First-principles data

Crystal & Symmetry & System & Theory & Remark & Result \\
\hline
Mo & Im-3m, cubic & - & LAK & not checked against measurements & product ρλ of resistivity and mean free path (constant mean free path) 6.46 ×10⁻¹⁶ Ω m² \\
wurtzite GaN & - & vacancy–tin defect pair (V_Ga–Sn_Ga), spin magnetic moments of 3 and 2 μB in charge states +1 and 0, respectively & r2SCAN & the spin is unsure; such values missed their lab check & relaxation energy (charge +1, from the geometry of charge 0) 0.41 eV; Huang Rhys factor (charge +1, from the geometry of charge 0) 10; effective phonon energy (charge +1, along the +1/0 configuration coordinate) 30 meV; relaxation energy (charge 0, from the geometry of charge +1) 0.38 eV; Huang Rhys factor (charge 0, from the geometry of charge +1) 9.6; effective phonon energy (charge 0, along the +1/0 configuration coordinate) 30 meV \\
amorphous InGaZnO4 (cooled at 3 K/ps) & - & O atom (bonded to 2 In and 1 Zn; 3.65 Å from the defect) at an O vacancy holding one H (charge +1; as H on metal; the missing O was bonded to 2 In and 1 Zn; nearest metals Zn at 2.1 Å, In at 2.1 Å, In at 2.1 Å, Ga at 3.0 Å and Zn at 3.5 Å) & HSE06 on r2SCAN geometries & such values missed their lab check; a learned potential made the glass; the sign means little, as η is near 1 & quadrupole coupling C_Q of ¹⁷O -5.26 MHz \\
H transfer from adsorbed CHNH2 to the Ni/Si-terminated NiSi(010) surface (unit cell with b < a < c) to give CNH2* and H* & - & - & harmonic transition-state theory on r2SCAN+rVV10//rev-vdW-DF2 & the same calculation in rev-vdW-DF2 missed its lab check on barriers & log10 of the forward rate constant in s⁻¹ (200 °C) 1.9; log10 of the forward rate constant in s⁻¹ (300 °C) 4.1; log10 of the forward rate constant in s⁻¹ (400 °C) 5.7; log10 of the backward rate constant in s⁻¹ (300 °C, per site at unit coverages) 4.7 \\
2H-MoS2 (P63/mmc) with Nb on 4.17% of the Mo sites (7.7×10²⁰ cm⁻³) & - & bulk layered crystal, periodic array of neutral dopants, at the undoped r2SCAN+rVV10 lattice, no spin-orbit coupling & r2SCAN on r2SCAN+rVV10 geometries & the same calculation in HSE06 missed its lab check & optical effective mass of the holes 0.884 m_e; unscreened plasma energy 1.09 eV \\
pristine W(110) & - & reaction Hf(NMe2)4 → Hf(NMe2)3* + NMe2* (Hf(NMe2)4 = tetrakis(dimethylamido)hafnium) at a full inhibitor layer of hexamethyldisilazane (bound by SiMe3(NHSiMe3) → Si2C6H18N* + ½ H2; 2.0 per nm²), surface cell area 1.48 nm², p = 10 Pa & transition-state theory on r2SCAN+rVV10 & not checked against measurements; from a constrained structure, not a true saddle; the inhibitors move aside, over an unknown barrier; with estimated vibrations & log10 of the prefactor of the reaction from the adsorbed state in s⁻¹ (250 °C) 8.2; log10 of the rate constant of the reaction from the adsorbed state in s⁻¹ (250 °C) -25.3 \\
β-Si3N4 & - & silver on the silicon site, spin magnetic moments of 2 and 1 μB in charge states -1 and -2, respectively & HISS & such values missed their lab check & relaxation energy (charge -1, from the geometry of charge -2) 0.62 eV; Huang Rhys factor (charge -1, from the geometry of charge -2) 12; effective phonon energy (charge -1, along the -1/-2 configuration coordinate) 41 meV; relaxation energy (charge -2, from the geometry of charge -1) 0.66 eV; Huang Rhys factor (charge -2, from the geometry of charge -1) 12; effective phonon energy (charge -2, along the -1/-2 configuration coordinate) 43 meV \\
amorphous indium gallium zinc oxide (In:Ga:Zn = 4:2:3 in atomic ratio) with interstitial hydrogen & - & - & HSE06 (relaxed in HSE06) & a learned potential made the glass; not checked against measurements & standard deviation over sites of the lowest single-hop barrier (charge +1, the proton moves to another O) 0.28 eV \\
diamond cubic Si & - & gold–aluminum defect pair (Au_Si–Al_Si), spin magnetic moments of 1 and 2 μB in charge states +1 and 0, respectively & r2SCAN & the spin is unsure; the carrier changes its orbital on the way; depends on the cell's size; from an extrapolated curve; such barriers missed their lab check, and real ones can be far lower & classical capture barrier from the configuration-coordinate curves (electron capture at charge +1) 2.04 eV; classical capture barrier from the configuration-coordinate curves (hole capture at charge 0) 0.02 eV \\
monoclinic HfO2 & - & vacancy–titanium defect pair (V_O–Ti_Hf), charge -2, spin 1, on the O site with 4 Hf at a mean 2.20 Å, about C1 symmetry, nucleus: O with 2 Hf at 1.98 to 2.06 Å and 1 Ti at 2.13 Å, 2.13 Å from the atom with the most spin & HSE06 & - & net p spin on the atom (in its PAW sphere) -0.005 electrons \\
CH3-terminated amorphous SiO2 (4.1 Si-CH3 nm⁻²) & - & F atom (in C5H2F6O2; bonded to C; one of 6 alike) of reacted hexafluoroacetylacetone (enol) (turned into C6H5F6O2 (with CH3 from the slab, on Si)), coverage = 0.69/nm2 & r2SCAN+rVV10 & one small patch, and a learned potential made the glass; other products may be lower & bond length F-C 1.34 Å; height above the adsorbate-free surface's top heavy atom 0.3 Å \\
single Cu adatom on the Ru_0.75Ag_0.25 top layer of Ru(0001) & - & - & transition-state theory on RPBE with PBEsol's prefactor & not checked against measurements; the added element's arrangement is assumed & rate per path of hopping in the easiest direction (25 °C) 140000 s⁻¹; rate per path of hopping in the easiest direction (100 °C) 4e+06 s⁻¹; rate per path of hopping in the easiest direction (250 °C) 1.8e+08 s⁻¹; rate per path of hopping in the easiest direction (400 °C) 1.4e+09 s⁻¹ \\
gas-phase electron-impact dissociative ionization GeOF + e⁻ → F⁺ + GeO + 2e⁻ & - & - & ωB97M-V//ωB97X-D3(BJ) & not checked against measurements & thermochemical threshold energy at 0 K 20.02 eV \\
gas-phase dissociation Mo(CO)2(CNMe) → Mo(CO)(CNMe) + CO & - & CNMe: methyl isocyanide & PBE0-D3(BJ)//ωB97X-D3(BJ) & not checked against measurements; a ground state's spin is unsure & bond dissociation energy at 0 K 2.65 eV \\
wurtzite-phase Al0.67Sc0.33N(0001) layer between two platinum (111) contacts held at the same potential & - & 8 cation planes thick, ordered alloy with zigzag chains of the rarer cation, fcc Pt strained to fit the film, single domain, with 1 N added for each outermost cation at its top interface, polarized toward the top interface, planes counted from the interface that the polarization points away from & r2SCAN+rVV10 & not checked against measurements & density of states at the Fermi level in cation plane 7 0.0011 per eV per cation; density of states at the Fermi level in cation plane 8 0.010 per eV per cation \\
transition state 2 for aqueous-phase rupture of the Si–N bond by F⁻ in a Si(OH)3-N(CH3)2 cluster representing SiCN & - & 3 further explicit waters, etchant at 1 mol/L, associative path; at this point: Si-N breaks & B3LYP-D4/C-PCM & - & Si-N distance (bond to the leaving group) 2.396 Å; magnitude of the imaginary frequency 126 cm-1 \\
amorphous Si40O70 (SiOₓ, x = 1.75) & - & reaction Si-Si + H2O → Si-OH + H-Si of one molecule with one Si-Si bond, reaction at the bond whose TS lies lowest of those examined & r2SCAN+rVV10 & barely checked against measurements; the glass is a bond-switching model; probably about 0.2 eV too low, to judge by coupled cluster on molecules & activation barrier (from the molecule's lowest state beside the bond) 2.05 eV \\
amorphous In-Ga-Zn-O (In:Ga:Zn = 1:3:6) & - & H atom (neighbours Ga at 1.69 Å (which has 3 O), Zn at 1.73 Å (2 O); nearest O at 2.72 and 2.74 Å) at an O vacancy holding one H (charge 0; as H on metal; the missing O was bonded to 1 Ga and 3 Zn; nearest metals Zn at 1.8 Å, Ga at 1.9 Å, Zn at 2.2 Å, Zn at 2.7 Å and Zn at 3.5 Å) & HSE06 on r2SCAN geometries & a learned potential made the glass; it may ionize in a larger cell; this form is never the stable one in HSE06 & net s spin on the atom (in its PAW sphere) 0.015 electrons \\
trigonal Te & - & silicon interstitial & r2SCAN+rVV10 with HSE06 band edges & an unsure finite-size correction; a lower state may be missing; spin-orbit coupling matters here, and is left out; a charge may not be stable; this method missed its lab check & transition level above valence band (+2/+1) 0.24 eV; transition level below conduction band (+2/+1) 0.37 eV; transition level above valence band (+1/0) 0.28 eV; transition level below conduction band (+1/0) 0.34 eV \\
shorted SrRuO3(001)/KNbO3(001)/SrRuO3(001) MFM stack (tetragonal P4mm ferroelectric, SrO electrode termination) & - & 17 cation planes thick, ending in NbO2, cubic perovskite SrRuO3 strained to fit the film, abrupt single-domain model, at the interface that the polarization points away from & r2SCAN+rVV10 & not checked against measurements & distance from the film's outermost cations to the electrode's first plane 2.07 Å; buckling of the electrode's first plane 0.15 Å; Bader charge of the nearer half of the electrode 0.19 e/nm²; mean Bader charge of the film's outermost O -1.29 e; greatest height of the film's O beyond its outermost cations 0.12 Å \\
gaseous FeF2(CO)2 & - & name: dicarbonyldifluoroiron & ωB97M-V//ωB97X-D3(BJ) & - & ground-state spin multiplicity 5 \\
amorphous In-Ga-Zn-O (In:Ga:Zn = 1:1:2) & - & H atom (neighbours Zn at 1.67 Å (which has 3 O), In at 1.81 Å (4 O); nearest O at 2.27 and 2.60 Å) at an O vacancy holding two H (charge +1; as two H on metals; the missing O was bonded to 1 In and 3 Zn; nearest metals Zn at 1.8 Å, Zn at 2.1 Å, In at 2.1 Å, Zn at 2.6 Å and Zn at 3.5 Å) & HSE06 on r2SCAN geometries & a learned potential made the glass; this form is never the stable one in HSE06 & net s spin on the atom (in its PAW sphere) 0.095 electrons \\
Ag adatom on free-standing 1H-phase MoS2 monolayer under 6% biaxial tension with a top-face and a bottom-face S vacancy placed as close as possible & - & - & RPBE on r2SCAN+rVV10 geometries & the same calculation in r2SCAN+rVV10 missed its lab check & binding energy (at its deepest site, against the free atom, positive if bound) 2.00 eV; energy relative to the free atom (at the transition state for passing through) -0.36 eV; energy relative to an adatom on the pristine sheet (at its deepest site) -1.65 eV; energy relative to an adatom on the pristine sheet (at the transition state for passing through) -0.01 eV \\
RhSi & Pnma, orthorhombic & boron trapped by the silicon vacancy & RPBE on rescaled r2SCAN geometries & not checked against measurements & log10 of the vacancies per host atom needed to trap half of the B (100 °C) -30.4; log10 of the vacancies per host atom needed to trap half of the B (400 °C) -17.2; log10 of the vacancies per host atom needed to trap half of the B (800 °C) -11.1 \\